Compound, System, Functional, Remark, O 1s CLS vs. Mo-bonded O in gas-phase MoO2Cl2 [eV], "O 1s core-level shift minus its initial-state part, relative to O bonded to Mo in gas-phase MoO2Cl2 [eV]"
bare MgO(100), "O atom (bonded to Mo, and to Mg of the surface; O-Mo 1.72 Å, O-surface Mg 2.13 Å) of intact adsorbed MoO2Cl2, coverage 0.71 per nm²", r²SCAN ΔSCF on r²SCAN+rVV10 geometries, "not checked against measurements; a bond of the surface opens; less sure, as electrons probably drifted into a level that the hole pulls down", -3.09, -1.34